DFT results

At the rev-vdW-DF2//r2SCAN+rVV10 level, the reaction I(g) → I(surface) on I/Ir(111) with 11.8 I atoms nm⁻² adsorbed on the originally clean surface (0.76 nm² supercell) (remark: r2SCAN+rVV10 missed its lab check; a rebuilt layer, which a real surface needn't reach) shows a mean reaction energy between zero coverage and this coverage of -2.03 eV.
According to r2SCAN+rVV10, the reaction HCl(g) → Cl(surface) + 1/2 H2(g) on initially bare Al(100), after adsorbing 6.3 Cl per nm² (1.27 nm² cell) (remark: this method missed its lab check; a rebuilt layer, which a real surface needn't reach) has a mean reaction energy between zero coverage and this coverage of -1.43 eV.
At the HSE06//r2SCAN+rVV10 level, the reaction NH2(surface) + HCl(g) → Cl(surface) + NH3(g) on AlN(0001) with a mixed termination of 75% Al–NH2 and 25% Al–NH3, after Cl replaces 1.0 × 10¹⁴ NH2 per cm² (1.00 nm² supercell) (remark: not checked against measurements; the polar slab has an unscreened field) shows a mean reaction energy between zero coverage and this coverage of -1.12 eV.
According to RPBE//r2SCAN+rVV10, the reaction 1/2 H2(g) → H(surface) on H/Cu(111) with 9.1 H atoms nm⁻² adsorbed on the originally clean surface (0.66 nm² supercell) (remark: r2SCAN+rVV10 missed its lab check) has a mean reaction energy between zero coverage and this coverage of -0.07 eV and a ΔE_r averaged over the coverage interval starting at 6.1 nm⁻² and ending at this coverage of -0.06 eV.
At the rev-vdW-DF2//r2SCAN+rVV10 level, the reaction H(surface) + HBr(g) → Br(surface) + H2(g) on partially Br-substituted Si(100)-(2×1):H (one H per dimer atom, 1.7 H nm⁻² exchanged for Br) (1.18 nm² supercell) (remark: r2SCAN+rVV10 missed its lab check on metals) shows a mean reaction energy between zero coverage and this coverage of -0.92 eV and a ΔE_r averaged over the coverage interval starting at 0.8 nm⁻² and ending at this coverage of -0.92 eV.
According to r2SCAN+rVV10, the reaction Br(g) → Br(surface) on initially bare NiSi(010), in the setting Pnma, whose b is the shortest axis, after adsorbing 7.1 Br per nm² (1.13 nm² cell) (remark: not checked against measurements; a rebuilt layer, which a real surface needn't reach; the starting surface has a lower form) has a mean reaction energy between zero coverage and this coverage of -3.07 eV.
At the RPBE//r2SCAN+rVV10 level, the reaction Br(g) → Br(surface) on Br/Ru(0001) with 4.0 Br atoms nm⁻² adsorbed on the originally clean surface (0.76 nm² supercell) (remark: r2SCAN+rVV10 missed its lab check) shows a mean reaction energy between zero coverage and this coverage of -3.04 eV.
According to RPBE//r2SCAN+rVV10, the reaction OH(surface) + HBr(g) → Br(surface) + H2O(g) on hydroxyl-terminated anatase-phase TiO2(001) carrying 4.7 singly coordinated OH groups per nm², after 3.1 OH groups per nm² were each replaced by one Br (1.28 nm² supercell) (remark: not checked against measurements) has a mean reaction energy between zero coverage and this coverage of 0.04 eV and a ΔE_r averaged over the coverage interval starting at 1.6 nm⁻² and ending at this coverage of 0.10 eV.
According to RPBE//r2SCAN+rVV10, the reaction 1/2 F2(g) → F(surface) on initially bare InP(110), after adsorbing 1.4 F per nm² (1.47 nm² cell) (remark: r2SCAN+rVV10 missed its lab check on metals) has a mean reaction energy between zero coverage and this coverage of -2.80 eV.
According to RPBE//r2SCAN+rVV10, the reaction HCl(g) → Cl(surface) + 1/2 H2(g) on O-precovered Mo(110) (θ_O = 0.5 ML, 2×1, threefold hollows) after Cl adsorption to a coverage of 14.3 nm⁻² (1.12 nm² supercell) (remark: r2SCAN+rVV10 missed its lab check; a rebuilt layer, which a real surface needn't reach) has a mean reaction energy between zero coverage and this coverage of -0.21 eV.
According to RPBE//r2SCAN+rVV10, the reaction 1/2 Cl2(g) → Cl(surface) on initially bare Pd(110), after adsorbing 7.0 Cl per nm² (0.86 nm² cell) (remark: r2SCAN+rVV10 missed its lab check; its electronic state is in doubt; r2SCAN+rVV10's magnetism here may be an artefact) has a mean reaction energy between zero coverage and this coverage of -1.21 eV and a ΔE_r averaged over the coverage interval starting at 4.7 nm⁻² and ending at this coverage of -0.75 eV.
According to r2SCAN+rVV10, the reaction N(surface) + O2(g) → 2 O(surface) + 1/2 N2(g) on formerly bare TiN(100) after exchanging 1.4 N per nm² for O at 2 O per N (0.71 nm² supercell) (remark: not checked against measurements; a rebuilt layer, which a real surface needn't reach) has a mean reaction energy between zero coverage and this coverage of -5.55 eV.
According to rev-vdW-DF2//r2SCAN+rVV10, the reaction HF(g) → HF(surface, split or whole) on rearranged F-containing amorphous SiO2 after adsorption of 2.8 HF/nm² (1.45 nm² supercell) (remark: not checked against measurements; a rebuilt layer, which a real surface needn't reach; one patch of a glass that a learned potential made) has a mean reaction energy between zero coverage and this coverage of -0.69 eV and a ΔE_r averaged over the coverage interval starting at 1.4 nm⁻² and ending at this coverage of -0.54 eV.
At the rev-vdW-DF2//r2SCAN+rVV10 level, the reaction 1/2 Cl2(g) → Cl(surface) on rearranged form of bare C54-TiSi2(001), after adsorbing 5.1 Cl per nm² (1.57 nm² supercell) (remark: not checked against measurements; a rebuilt layer, which a real surface needn't reach) shows a mean reaction energy between zero coverage and this coverage of -2.68 eV and a ΔE_r averaged over the coverage interval starting at 3.8 nm⁻² and ending at this coverage of -2.67 eV.
According to rev-vdW-DF2//r2SCAN+rVV10, the reaction O(surface) + Cl2(g) → 2 Cl(surface) + 1/2 O2(g) on initially bare a-HfO2 after replacement of 2.5 O/nm² with Cl (2 Cl per O replaced) (1.20 nm² supercell) (remark: not checked against measurements; a rebuilt layer, which a real surface needn't reach; one patch of a glass that a learned potential made) has a mean reaction energy between zero coverage and this coverage of -1.11 eV.
According to rev-vdW-DF2//r2SCAN+rVV10, the reaction HF(g) → HF(surface, split or whole) on initially bare C-type (bixbyite) In2O3(111) after HF adsorption to a surface coverage of 6.8 per square nanometer (1.78 nm² supercell) (remark: not checked against measurements; a rebuilt layer, which a real surface needn't reach) has a mean reaction energy between zero coverage and this coverage of -1.28 eV and a ΔE_r averaged over the coverage interval starting at 5.1 nm⁻² and ending at this coverage of -1.22 eV.
At the r2SCAN+rVV10 level, the reaction O(surface) + F2(g) → 2 F(surface) + 1/2 O2(g) on initially clean α-MoO3(010) slab in which 5.4 oxygen atoms per nm² have each been exchanged for 2 F (1.29 nm² supercell) (remark: not checked against measurements; a rebuilt layer, which a real surface needn't reach; the slab may be too thin) shows a mean reaction energy between zero coverage and this coverage of -3.61 eV.
At the HSE06//r2SCAN+rVV10 level, the reaction HF(g) → HF(surface, split or whole) on reorganized amorphous InGaZnO4 surface with OH termination after HF adsorption to a coverage of 6.9 nm⁻² (1.16 nm² supercell) (remark: not checked against measurements; a rebuilt layer, which a real surface needn't reach; one patch of a glass that a learned potential made) shows a mean reaction energy between zero coverage and this coverage of -1.03 eV and a ΔE_r averaged over the coverage interval starting at 5.2 nm⁻² and ending at this coverage of -0.93 eV.
At the r2SCAN+rVV10 level, the reaction HF(g) → HF(surface, split or whole) on hydroxylated bixbyite Y2O3(111), with 3.1 bridging OH per nm², after adsorbing 3.1 HF per nm² (1.94 nm² cell) (remark: not checked against measurements; a rebuilt layer, which a real surface needn't reach) shows a mean reaction energy between zero coverage and this coverage of -2.39 eV and a ΔE_r averaged over the coverage interval starting at 2.1 nm⁻² and ending at this coverage of -2.23 eV.
At the RPBE//r2SCAN+rVV10 level, the reaction HF(g) → HF(surface, split or whole) on initially unpassivated, dimerized germanium (100) in the buckled p(2×2) structure, after taking up 4.7 HF per nm² by adsorption (1.28 nm² supercell) (remark: r2SCAN+rVV10 missed its lab check on metals; a rebuilt layer, which a real surface needn't reach) shows a mean reaction energy between zero coverage and this coverage of -0.71 eV and a ΔE_r averaged over the coverage interval starting at 3.1 nm⁻² and ending at this coverage of -0.01 eV.
According to RPBE//r2SCAN+rVV10, the reaction 1/2 H2(g) → H(surface) on H/Ni(111) with 9.6 H atoms nm⁻² adsorbed on the originally clean surface (0.62 nm² supercell) (remark: r2SCAN+rVV10 missed its lab check; its electronic state is in doubt) has a mean reaction energy between zero coverage and this coverage of -0.39 eV and a ΔE_r averaged over the coverage interval starting at 6.4 nm⁻² and ending at this coverage of -0.43 eV.
At the RPBE//r2SCAN+rVV10 level, the reaction 1/2 Cl2(g) → Cl(surface) on RuAl (110) surface, bare before adsorption, with 1.0 × 10¹⁴ Cl atoms/cm² adsorbed (1.00 nm² supercell) (remark: r2SCAN+rVV10 missed its lab check; r2SCAN+rVV10's magnetism here may be an artefact) shows a mean reaction energy between zero coverage and this coverage of -1.81 eV.
According to r2SCAN+rVV10, the reaction O(g) → O(surface) on Si0.5Ge0.5(100) with 1.6 O atoms per nm² adsorbed onto its 2×1 phase of doubly H-occupied dimers (one H on each atom) (1.23 nm² supercell) (remark: this method missed its lab check on metals; a rebuilt layer, which a real surface needn't reach; one random arrangement of the alloy) has a mean reaction energy between zero coverage and this coverage of -6.52 eV.
According to rev-vdW-DF2//r2SCAN+rVV10, the reaction O(surface) + 2 HF(g) → 2 F(surface) + H2O(g) on initially bare α-Al2O3(0001), after replacing 2.9 O per nm² by 2 F each (1.37 nm² cell) (remark: not checked against measurements) has a mean reaction energy between zero coverage and this coverage of -2.74 eV and a ΔE_r averaged over the coverage interval starting at 0.7 nm⁻² and ending at this coverage of -2.83 eV.